First-principles data

| Crystal | System | Method | Remark | Result |
|---|---|---|---|---|
| amorphous phase of In-Ga-Zn-O with 3:1:1 cation stoichiometry | In atom (bonded to 5 O and 1 H; to 5 O without the defect; 2.17 Å from the defect) at interstitial H (charge -1; as H on metal; nearest metals In at 1.8 Å, In at 2.2 Å, Ga at 2.9 Å, In at 3.0 Å and Zn at 3.7 Å) | r2SCAN | such values missed their lab check, which had only other elements; a learned potential made the glass; usually not the lowest form at this charge; includes a lasting rearrangement of the glass; the sign means little, as η is near 1 | C_Q (e²qQ/h) of ¹¹⁵In 294 MHz; quadrupole asymmetry parameter η 1 |
| amorphous phase of In-Ga-Zn-O with 5:1:6 cation stoichiometry | In atom (neighbours O at 2.12, 2.15, 2.17 and 2.26 Å; H at 1.85 Å; nearest metal Zn at 3.14 Å; 1.85 Å from the defect) at an O vacancy holding two H (charge 0; as two H on metals; the missing O was bonded to 1 In, 1 Ga and 1 Zn; nearest metals Zn at 1.9 Å, Ga at 1.9 Å, In at 2.3 Å, Zn at 3.4 Å and Zn at 3.5 Å) | r2SCAN | such values missed their lab check, which had only other elements; a learned potential made the glass | C_Q (e²qQ/h) of ¹¹⁵In -172 MHz; quadrupole asymmetry parameter η 0.67 |
| amorphous InGaZnO4 of low density (5.24 g/cm³) | In atom (bonded to 6 O; 3.83 Å from the defect) at an O vacancy (charge +2; the missing O was bonded to 1 In, 1 Ga and 2 Zn; nearest metals In at 2.3 Å, Zn at 2.4 Å, Zn at 2.5 Å, Ga at 2.8 Å and Zn at 3.4 Å) | r2SCAN | such values missed their lab check, which had only other elements; a learned potential made the glass | C_Q (e²qQ/h) of ¹¹⁵In -286 MHz; quadrupole asymmetry parameter η 0.71 |
| amorphous phase of In-Ga-Zn-O with 10:1:1 cation stoichiometry | In atom (neighbours O at 2.11, 2.21, 2.22, 2.34 and 2.46 Å; H at 1.84 Å; nearest metal In at 3.36 Å; 1.84 Å from the defect) at an O vacancy holding two H (charge 0; as two H on metals; the missing O was bonded to 3 In; nearest metals In at 1.7 Å, In at 2.3 Å, In at 2.3 Å, In at 3.1 Å and In at 3.6 Å) | LAK on r²SCAN geometries | such values missed their lab check, which had only other elements; a learned potential made the glass; the sign means little, as η is near 1 | C_Q (e²qQ/h) of ¹¹⁵In -257 MHz; quadrupole asymmetry parameter η 0.90 |
| amorphous form of In2O3 | In atom (bonded to 5 O; to 6 O without the defect; 2.63 Å from the defect) at an O vacancy holding one H (charge +1; as H on metal; the missing O was bonded to 4 In; nearest metals In at 2.2 Å, In at 2.2 Å, In at 2.4 Å, In at 2.6 Å and In at 3.6 Å) | r2SCAN | such values missed their lab check, which had only other elements; a learned potential made the glass; includes a lasting rearrangement of the glass | C_Q (e²qQ/h) of ¹¹⁵In 193 MHz; quadrupole asymmetry parameter η 0.89 |
| a-InZnO (In:Zn = 5:1) | In atom (with a share of the trapped electrons; neighbours O at 2.09, 2.24, 2.30, 2.35 and 2.61 Å; nearest metal In at 2.83 Å; 2.66 Å from the defect) at interstitial H (charge -1; as a hydroxyl; nearest metals In at 2.4 Å, In at 2.7 Å, In at 2.7 Å, In at 2.7 Å and In at 2.8 Å) | HSE06 on r²SCAN geometries | such values missed their lab check, which had only other elements; a learned potential made the glass; it may ionize in a larger cell; metals trap two of the electrons, and in HSE06 such forms are almost never as stable as charge +1 | C_Q (e²qQ/h) of ¹¹⁵In -337 MHz; quadrupole asymmetry parameter η 0.61 |
| amorphous In-Ga-Zn oxide (In:Ga:Zn = 2:1:3) | In atom (bonded to 5 O at 2.09 to 2.18 Å) (the higher in coupling of 2 such), defect-free, quenched sample 2 | LAK on r²SCAN geometries | such values missed their lab check, which had only other elements; a learned potential made the glass | C_Q (e²qQ/h) of ¹¹⁵In 209 MHz |
| amorphous phase of In-Ga-Zn-O with 4:1:1 cation stoichiometry | In atom (bonded to 6 O; 2.89 Å from the defect) at interstitial H (charge -1; as H on metal; nearest metals In at 1.8 Å, In at 2.0 Å, In at 2.9 Å, In at 3.0 Å and Ga at 3.0 Å) | r2SCAN | such values missed their lab check, which had only other elements; a learned potential made the glass; usually not the lowest form at this charge | C_Q (e²qQ/h) of ¹¹⁵In -175 MHz; quadrupole asymmetry parameter η 0.64 |